Calculated properties

Crystal & System & Functional & Remark & Mean length of the stretching bonds [Å] \\
\hline
SiO2(101) (α-cristobalite, 4.9 single silanols/nm²) & band of the antisymmetric C-H stretch of CH2 bonded to C and Ru (2 modes per cell) at the reacting site after the step O-H* + Ru(EtCp)(dmpd) → O-Ru(dmpd)* + EtCpH (dmpd = 2,4-dimethylpentadienyl), 1.6 nm² cell & DFT-PBEsol & the product may have lower forms & 1.099 \\